DFT results

Formula, Symmetry, Theory, Result
orthorhombic La₄GaSbN, Cmcm, r²SCAN+rVV10, imaginary part of the interband dielectric function at 3 eV 8.4; imaginary part of the interband dielectric function at 5 eV 7.9
monoclinic Y₂IrGa₃, Cm, DFT-r2SCAN, imaginary part of the interband dielectric function at 3 eV 14; imaginary part of the interband dielectric function at 5 eV 7.8
tetragonal MnSn₂, I4/mcm, DFT-r2SCAN, imaginary part of the interband dielectric function at 3 eV 19; imaginary part of the interband dielectric function at 5 eV 6.8
Ta2ZnC, P63/mmc, DFT-r2SCAN, imaginary part of the interband dielectric function at 0.5 eV 45; imaginary part of the interband dielectric function at 0.75 eV 47; imaginary part of the interband dielectric function at 1 eV 36; imaginary part of the interband dielectric function at 1.25 eV 30; imaginary part of the interband dielectric function at 1.5 eV 26; imaginary part of the interband dielectric function at 2 eV 22
orthorhombic MgHfPt₂, Cmcm, DFT-r2SCAN, imaginary part of the interband dielectric function at 0.5 eV 91; imaginary part of the interband dielectric function at 0.75 eV 45; imaginary part of the interband dielectric function at 1 eV 26; imaginary part of the interband dielectric function at 1.25 eV 22; imaginary part of the interband dielectric function at 1.5 eV 16; imaginary part of the interband dielectric function at 2 eV 8.5
Th2OsZn, P21/m, DFT-r2SCAN, imaginary part of the interband dielectric function at 3 eV 17; imaginary part of the interband dielectric function at 5 eV 8.6
trigonal TaVC, P3m1, DFT-r2SCAN, imaginary part of the interband dielectric function at 0.5 eV 65; imaginary part of the interband dielectric function at 0.75 eV 50; imaginary part of the interband dielectric function at 1 eV 38; imaginary part of the interband dielectric function at 1.25 eV 30; imaginary part of the interband dielectric function at 1.5 eV 27; imaginary part of the interband dielectric function at 2 eV 22
tetragonal LiPaIr, P4/nmm, DFT-r2SCAN, imaginary part of the interband dielectric function at 0.5 eV 1.4; imaginary part of the interband dielectric function at 0.75 eV 19; imaginary part of the interband dielectric function at 1 eV 26; imaginary part of the interband dielectric function at 1.25 eV 22; imaginary part of the interband dielectric function at 1.5 eV 25; imaginary part of the interband dielectric function at 2 eV 13
tetragonal LaMg₄Rh₂, P4₂/mnm, DFT-r2SCAN, imaginary part of the interband dielectric function at 3 eV 11; imaginary part of the interband dielectric function at 5 eV 4.8
LaIr2SnGe, P4/nmm, DFT-r2SCAN, imaginary part of the interband dielectric function at 0.5 eV 46; imaginary part of the interband dielectric function at 0.75 eV 46; imaginary part of the interband dielectric function at 1 eV 36; imaginary part of the interband dielectric function at 1.25 eV 24; imaginary part of the interband dielectric function at 1.5 eV 21; imaginary part of the interband dielectric function at 2 eV 16
tetragonal YRu₄P₂, P4₂/mnm, DFT-r2SCAN, imaginary part of the interband dielectric function at 0.5 eV 61; imaginary part of the interband dielectric function at 0.75 eV 45; imaginary part of the interband dielectric function at 1 eV 38; imaginary part of the interband dielectric function at 1.25 eV 34; imaginary part of the interband dielectric function at 1.5 eV 33; imaginary part of the interband dielectric function at 2 eV 34
orthorhombic La₃Se₂S, Immm, r²SCAN+rVV10, imaginary part of the interband dielectric function at 3 eV 1.9; imaginary part of the interband dielectric function at 5 eV 6.4
Cu2GeF6, P42/mnm, DFT-r2SCAN, imaginary part of the interband dielectric function at 0.5 eV 0.97; imaginary part of the interband dielectric function at 0.75 eV 0.93; imaginary part of the interband dielectric function at 1 eV 0.90; imaginary part of the interband dielectric function at 1.25 eV 0.89; imaginary part of the interband dielectric function at 1.5 eV 0.90; imaginary part of the interband dielectric function at 2 eV 0.92
tetragonal Sc₂HfZnN, P4/mmm, DFT-r2SCAN, imaginary part of the interband dielectric function at 3 eV 15; imaginary part of the interband dielectric function at 5 eV 5.3
monoclinic Ta₄RhPt₃, C2/m, DFT-r2SCAN, imaginary part of the interband dielectric function at 0.5 eV 19; imaginary part of the interband dielectric function at 0.75 eV 15; imaginary part of the interband dielectric function at 1 eV 20; imaginary part of the interband dielectric function at 1.25 eV 26; imaginary part of the interband dielectric function at 1.5 eV 27; imaginary part of the interband dielectric function at 2 eV 33
monoclinic AuTeSe₄, C2/m, r²SCAN+rVV10, imaginary part of the interband dielectric function at 3 eV 15; imaginary part of the interband dielectric function at 5 eV 5.9
hexagonal Sc₃Rh₂PdGa₃, P6̄2m, DFT-r2SCAN, imaginary part of the interband dielectric function at 3 eV 14; imaginary part of the interband dielectric function at 5 eV 7.5
orthorhombic HoMo₃B₇, Pnma, DFT-r2SCAN, imaginary part of the interband dielectric function at 3 eV 18; imaginary part of the interband dielectric function at 5 eV 11
L12 Pd₃Sn, -, DFT-r2SCAN, imaginary part of the interband dielectric function at 3 eV 12; imaginary part of the interband dielectric function at 5 eV 5.7
tetragonal La₂AgZn₃Sn₄, P4̄m2, DFT-r2SCAN, imaginary part of the interband dielectric function at 0.5 eV 46; imaginary part of the interband dielectric function at 0.75 eV 38; imaginary part of the interband dielectric function at 1 eV 39; imaginary part of the interband dielectric function at 1.25 eV 35; imaginary part of the interband dielectric function at 1.5 eV 33; imaginary part of the interband dielectric function at 2 eV 25
tetragonal SrMgIn₃, I4̄m2, DFT-r2SCAN, imaginary part of the interband dielectric function at 3 eV 18; imaginary part of the interband dielectric function at 5 eV 3.6
BaPdSi3, I4mm, DFT-r2SCAN, imaginary part of the interband dielectric function at 0.5 eV 58; imaginary part of the interband dielectric function at 0.75 eV 39; imaginary part of the interband dielectric function at 1 eV 36; imaginary part of the interband dielectric function at 1.25 eV 22; imaginary part of the interband dielectric function at 1.5 eV 13; imaginary part of the interband dielectric function at 2 eV 12
rhombohedral Pd₂CuAg, R3m, DFT-r2SCAN, imaginary part of the interband dielectric function at 3 eV 9.8; imaginary part of the interband dielectric function at 5 eV 5.4
tetragonal Sr₂PdCu₄Si₃, P4̄m2, DFT-r2SCAN, imaginary part of the interband dielectric function at 0.5 eV 66; imaginary part of the interband dielectric function at 0.75 eV 37; imaginary part of the interband dielectric function at 1 eV 27; imaginary part of the interband dielectric function at 1.25 eV 17; imaginary part of the interband dielectric function at 1.5 eV 15; imaginary part of the interband dielectric function at 2 eV 11